Calculated properties

1. orthorhombic K2Na2MgZn3P4 (Fmm2): AM05 mixing energy relative to KNaMg2P2 and KNaZn2P2 in the P4mm structure 0.613 meV per atom
2. monoclinic CsRb3Cl8 (Cm): GGA-PBEsol enthalpy of formation -1.4 eV atom⁻¹